Computed values

interface between Pt$_2$Ga$_3$ and 4H-SiC (0001) / DFT-r2SCAN / interface energy: 1.39 J/m²
NbN (10-10) [P-6m2]/Ag (100) [Fm-3m] / r2SCAN+rVV10 / work of separation: 1.79 J/m² / shortest distance across: 2.27 Å / contact potential: 1.39 eV
Ti$_2$AlC (0001) [P6$_3$/mmc]/ThTe (110) [Pm-3m] / r2SCAN+rVV10 / work of separation: 2.79 J/m² / shortest distance across: 2.88 Å / contact potential: 2.13 eV
interface between BaSi and Si (100), with As segregated at the interface / DFT-r2SCAN / interface energy: 0.10 J/m²
Ti$_9$Se$_2$ (010) [Pbam] on a Ba$_4$Sb$_2$O (001) [I4/mmm] substrate / r2SCAN+rVV10 with HSE06 band edges (remark: this method failed a lab check: a barrier's change between two metals on one substrate) / electron barrier: 0.04 eV / hole barrier: 0.91 eV
La0.5Y0.5ScO3/KTaO3 on La0.5Y0.5ScO3(001) / a dielectric-dependent hybrid + spin-orbit coupling (remark: this method failed a lab check: barrier for electrons) / electron barrier from the first layer into the second: -2.573 eV
amorphous-SiO$_2$/mostly crystalline HfO$_2$ interface with an oxide layer of Mo and Ti in a 75:25 ratio / r2SCAN with HSE06's opening (remark: a learned potential made the glass) / calculated slab gap: 3.240 eV
Ta$_2$C (01-11) [P-3m1] on a GaP (110) [F-43m] substrate / r2SCAN+rVV10 with HSE06 band edges (remark: this method failed a lab check: a barrier's change between two metals on one substrate) / electron barrier: 0.71 eV / hole barrier: 1.51 eV
PtSTe/MoTeS van der Waals heterostructure / r2SCAN+rVV10 with HSE06 band edges (remark: this method failed a lab check: barrier for holes) / hole barrier from the lower sheet into the upper: -1.065 eV
HfSeS on Mo0.75W0.25S2 / r2SCAN+rVV10 with HSE06 band edges (remark: this method failed a lab check: barrier for holes) / hole barrier from the lower sheet into the upper: -0.034 eV
interface between Au$_3$Zn and 3C-SiC (110) / r2SCAN with HSE06 band edges (remark: this method failed its lab check) / electron barrier: 0.85 eV / hole barrier: 1.37 eV
Nb$_2$C (100) [Pnma] on a TeO$_3$ (10-11) [R-3c] substrate / r2SCAN+rVV10 with HSE06 band edges (remark: this method failed a lab check: a barrier's change between two metals on one substrate) / electron barrier: -0.31 eV / hole barrier: 3.46 eV
Y$_2$O$_3$/4H-SiC interface / dielectric-dependent PBE0 (remark: a learned potential made the glass) / calculated insulator gap: 5.461 eV
Pnma NiGe(001) on I-42m Zr3GeO8(001) / r2SCAN+rVV10 / shortest distance across: 1.90 Å / interface dipole: -0.05 eV
MoS$_2$ (0001) [R3m]/BiNbO$_4$ (010) [Pnna] / r2SCAN+rVV10 / work of separation: 0.25 J/m² / shortest distance across: 3.40 Å / interface dipole: 0.09 eV
I-42d AgInS2(101) on I-42d CuGaSe2(101), fit 2 / r2SCAN+rVV10 with dielectric-dependent hybrid r2SCAN band edges (remark: not checked against measurements) / valence offset (film less substrate): -0.86 eV / conduction offset (film less substrate): -0.42 eV